Calculated properties

According to DFT-LDA, polar Pca2₁ ZrO2 containing La on 6.25% of cation sites together with compensating O-site vacancies on 1.56% of O sites (in-plane cell vectors of the polar phase's (111) plane scaled by +1% biaxial strain, own orientation of lowest energy, one special quasi-random Zr30La2O63 cell) (remark: not checked against measurements) has an energy difference from the polar Pca2_1 film, E − E_film(Pca2_1) of 0.0 meV per formula unit.